First-principles data

[r2SCAN+rVV10] bare InP(110), etch step *PH + HCl(g) → Cl (on 1 In) + *PH-H (HCl splitting its H-Cl bond; once the site has reacted with 1 HCl), 1.47 nm² cell (remark: not checked against measurements; other bonds change too): reaction energy of the same dissociation, from separated reactants to the lowest product found (bonding may differ from the equation) = -0.75 eV
[r2SCAN+rVV10] bare NiSi(010) surface, indexed in Pnma with b as the shortest axis, etch step CH3F(g) → CH3 (on 2 Ni) + F (on 1 Si) (CH3F breaking its C-F bond), 1.13 nm² surface cell (remark: not checked against measurements; the surface is metastable, as it has a lower form): ΔE_rxn for the same dissociation from isolated reactants to the lowest-energy product located (not necessarily the bonding shown in the equation) = -3.57 eV
[rev-vdW-DF2//r2SCAN+rVV10] clean (110) surface of InAs, etch step *InCl + Cl2(g) → *InCl-Cl + Cl (on 1 As), where Cl is shared with In (Cl2 splitting its Cl-Cl bond; once the site has reacted with 1 Cl2), 1.57 nm² surface cell (remark: not checked against measurements; other bonds change too): ΔE_rxn for the same dissociation from isolated reactants to the lowest-energy product located (not necessarily the bonding shown in the equation) = -2.54 eV